Computed values

formula  symmetry  functional  volume [Å³ per atom]
AgHgBeInTe4  I-4  r2SCAN  31.0
LiIn₄P₃TeS  Imm2  r2SCAN+rVV10  26.1
Sr₂Te₇O₁₆  P1  r2SCAN  17.4
PaUTi  P3̄m1  r2SCAN  20.0
Rb₂KBa₂W₂O₈(AsO₄)  P1̄  r2SCAN0  20.5
Ag₃Zn₄Ga  P6̄m2  r2SCAN  15.6
Cs2Sr2SbAsO6  P-3  r2SCAN  21.6
orthorhombic LiInSe₂  -  r2SCAN+rVV10  25.9
In₈Te₁₂S₃  C2/c  r2SCAN+rVV10  32.3
PdRe₂O₈  C2/c  vdW-DF3-opt2  15.8
Hf₂B₂C  R3̄m  r2SCAN  10.9
LiBaAs  P4/nmm  rev-vdW-DF2  25.9